DFT results

Crystal	Space group	Theory	Remark	Heat of formation [eV per atom]
NbGaP	P-62m, #189	GGA-PBE	doubtful: it includes the strain energy of another functional's geometry	-0.29
MgSn3O4	P4mm	LDA	doubtful: it includes the strain energy of another functional's geometry	-1.75